When the reaction Hf(MeCp)2Me2 → C14H19Hf* + H* (by C-H scission; Hf(MeCp)2Me2 = dimethylbis(methylcyclopentadienyl)hafnium) on bare copper(111) (in-plane cell area 1.48 nm²) is calculated with rev-vdW-DF2//r2SCAN+rVV10 (remark: not checked against measurements), the E(adsorbed products) − E(separated reactants) is -0.26 eV.
We ran HSE06-D3(BJ)//r2SCAN+rVV10 on the reaction O-H* + Ru(tmm)(CO)3 → O-Ru(CO)3(tmm·H)* (Ru(tmm)(CO)3 = tricarbonyl(trimethylenemethane)ruthenium) at a full inhibitor layer of butylphosphonic acid (bound by BuPO3H2 + OH* → PC4H10O3* + H2O; 3.4 per nm²), less one molecule per cell, on amorphous MoO₃ with 4.1 OH/nm² (model of the native oxide on Mo) (in-plane cell area 1.46 nm²) (remark: not checked against measurements; from a constrained structure, not a true saddle; one patch of a glass that a learned potential made; the reference layer relaxed to a lower form) and found that its energy of the transition state with respect to the separated reactants is 1.05 eV and its E_TS(inhibited) − E_TS(uninhibited), each at its best site is 1.07 eV.
We ran transition-state theory on rev-vdW-DF2//r2SCAN+rVV10 on dicobalt hexacarbonyl tert-butylacetylene adsorbed on a full inhibitor layer of (dimethylamino)trimethylsilane (bound by SiMe3(NMe2) → SiC5H14N* + ½ H2; 1.9 per nm²), less one molecule per cell, on bare ruthenium(0001) (at a gas pressure of 10 Pa, in a 1.57 nm² simulation cell) (remark: not checked against measurements; with estimated vibrations) and found that its base-10 logarithm of the equilibrium fractional coverage of the intact adsorbate at 250 °C, without reactions is 0.0.
When tetrakis(dimethylamido)hafnium adsorbed on a full inhibitor layer of (dimethylamino)trimethylsilane (bound by SiMe3(NMe2) + H* → SiC3H9* + C2H7N; 2.5 per nm²), less one molecule per cell, on a-Si₂N₂O with NH₂, OH and NH surface densities of 1.7, 3.4 and 3.4 nm⁻² (in-plane cell area 1.18 nm²) is calculated with r2SCAN+rVV10 (remark: one patch of a glass that a learned potential made; the slab has a lower form), the closest approach of the molecule's H to any surface O atom is 2.41 Å, the height of the precursor Hf atom above the topmost heavy atom of the undisturbed layer is 1.6 Å and the net Bader charge on the adsorbed molecule is 0.01 e.
When the reaction [C2H4S2]H* + Hf(NMe2)4 → [C2H4S2]Hf(NMe2)3* + HNMe2 (Hf(NMe2)4 = tetrakis(dimethylamido)hafnium) at a full inhibitor layer of 1,2-ethanedithiol (bound by ethanedithiol + OH* → C2H5S2* + H2O; 3.3 per nm²), less one molecule per cell, on amorphous HfO2 with 6.7 OH per nm² (1.19 nm² cell, gas at 10 Pa) is calculated with transition-state theory on ωB97M-V//r2SCAN+rVV10 (remark: not checked against measurements; one patch of a glass that a learned potential made; with estimated vibrations), the log10(r_net / s⁻¹) per site at 150 °C, competing reactions neglected is -1.1, the log10(r_net / s⁻¹) per site at 250 °C, competing reactions neglected is -2.4 and the log10(r_net / s⁻¹) per site at 350 °C, competing reactions neglected is -3.2.
When the reaction Ru(tmm)(CO)3 → Ru(tmm)(CO)2* + CO (Ru(tmm)(CO)3 = tricarbonyl(trimethylenemethane)ruthenium) at a full inhibitor layer of octylphosphonic acid (bound by OctPO3H2 + OH* → PC8H18O3* + H2O; 4.1 per nm²) on amorphous SiO₂ with 4.1 OH/nm² (in-plane cell area 1.45 nm²) is calculated with optB88-vdW//r2SCAN+rVV10 (remark: not checked against measurements; from a constrained structure, not a true saddle; one patch of a glass that a learned potential made; the slab has a lower form), the energy of the transition state with respect to the separated reactants is 5.76 eV, the ΔE‡ (from the adsorbed state) is 6.54 eV and the E_TS(inhibited) − E_TS(uninhibited), each at its best site is 5.05 eV.
When the reaction MoOCl4 → MoCl4* + O* on bare rhodium(111) (in-plane cell area 0.99 nm²) is calculated with rev-vdW-DF2//r2SCAN+rVV10 (remark: r2SCAN+rVV10 missed its lab check on barriers; a lower path may exist; a lower, reacted state exists; its electronic state is in doubt; r2SCAN+rVV10's magnetism here may be an artefact), the ΔE‡ (from the adsorbed state) is 0.89 eV.
When the reaction C4H9S* + H2 → BuSH + H* at a full inhibitor layer of butanethiol (bound by BuSH + OH* → C4H9S* + H2O; 3.8 per nm²) on Ru(0001) surface covered by disordered RuO₂ with 3.8 OH/nm² (Ru native-oxide model) (in-plane cell area 1.57 nm²) is calculated with rev-vdW-DF2//r2SCAN+rVV10 (remark: r2SCAN+rVV10 missed its lab check on layers' densities and losses; its electronic state is in doubt; one patch of a glass that a learned potential made; other bonds change too), the overall energy change of reaction from isolated reactants to isolated products is 1.67 eV.